Calculated properties

TiPtAg in I4mm by PET-OMat-S (machine-learned potential) -> modulus of rigidity (Hill average) 54.21 GPa, Young's modulus (Voigt–Reuss–Hill average) 144.0 GPa, second-order elastic constant C11 188.9 GPa, second-order elastic constant C12 156.2 GPa, second-order elastic constant C13 94.08 GPa, second-order elastic constant C33 198.5 GPa
In4P3Sb in R3m by HSE -> second-order elastic constant C44 26.91 GPa, Hill-averaged Poisson ratio 0.284, estimated Vickers hardness (empirical correlation) 4.604 GPa, polycrystalline longitudinal sound velocity 4.484 km s⁻¹, isotropic aggregate V_S 2.464 km s⁻¹, Debye temperature from elastic wave velocities 269.8 K
PdGaO2 in R-3m by PBEsol+DMFT -> long-time d-shell moment in the paramagnet (maximum over sites) 0.085 μB, maximum short-time (τ = 0) d-shell moment 0.884 μB, effective mass enhancement 1.281
Ga7N2P5 in R3m by SevenNet-l3i5 (machine-learned potential) -> E_form -0.3 eV per atom
Sc2IrCu in Fm-3m by DFT-LDA -> DOS near E_F (about ±0.2 eV) 0.612 states/eV per atom, average electron speed at the Fermi level 4.724 10⁵ m/s
HfAuZnIn in F-43m by r²SCAN (remark: doubtful: two programs disagree under PBEsol) -> electron-phonon coupling constant λ 0.634
Rb2NaRhI2Br4 in C2/m by DFT-LDA -> conduction-band effective mass 0.94 m₀
Ni2GeO4 in Fd-3m, +1% biaxial strain in the (001) plane by HSE -> lowest optical phonon frequency at Γ (imaginary shown as negative) 158.9 cm-1